Computed values

- β-Ga2O3 in C2/m, Sn on Ga's site next to Zn on Ga's site, charge +1, spin 1/2, on the Ga site with 4 O at a mean 1.84 Å and the Ga site with 6 O at a mean 2.00 Å, about Cs symmetry, nucleus: Ga with 6 O at 1.92 to 2.08 Å, 2.05 Å from the atom with the most spin, mean of 2 alike: r2SCAN on HSE06 geometries quadrupole coupling eQVzz/h of ⁶⁹Ga 12.4 MHz, net spin on the atom (in its Voronoi cell) -0.007 electrons
- wurtzite GaN, Ca at the Ga position next to Li at the Ga position, charge -2, spin 1/2, about Cs symmetry, nucleus: Ga with 4 N at 1.92 to 1.96 Å, 4.65 Å from the atom with the most spin, mean of 2 alike: r2SCAN on HSE06 geometries quadrupole coupling eQVzz/h of ⁶⁹Ga 4.73 MHz, net spin on the atom (in its Voronoi cell) 0.002 electrons